r2SCAN run on Cu3In2GaSe6 (C2), (0 0 1) face, outermost layer CuSe, subsurface Ga, from the bulk band edges finished: ionisation energy = 5.05 eV
r2SCAN+U run on Sr3YCoO6 (R-3c), (01-12) face, outermost layer a half layer of Co, subsurface O, from the bulk band edges finished: ionisation energy = 4.62 eV
HSE06 run on K6Co2O7 (P21/c), (10-2) surface, ending in O over K, from the bulk band edges finished: ionisation energy = 4.66 eV
HSE06 run on AgMg2InS4 (I-42m), (001) surface, ending in half a plane of AgIn over 2 S, from the bulk band edges finished: ionisation energy = 7.50 eV
r2SCAN run on BaS2O7 (P-1), (0 0 1) face, outermost layer a half layer of Ba, subsurface 3 O, from the bulk band edges finished: ionisation energy = 6.58 eV
HSE06 run on MgBeSn2P4 (I-4), (112) surface, ending in 2 P (out of 3 P) over MgBeSn2, from the bulk band edges finished: ionisation energy = 5.94 eV
HSE06 run on Ca2CrSbO6 (P21/c), (1 0 -1) face, outermost layer 2 O, subsurface O, from the bulk band edges finished: ionisation energy = 6.43 eV
HSE06 run on V2O5 (Pnma), (1 0 0) face, outermost layer O, subsurface VO2, from the bulk band edges finished: ionisation energy = 9.63 eV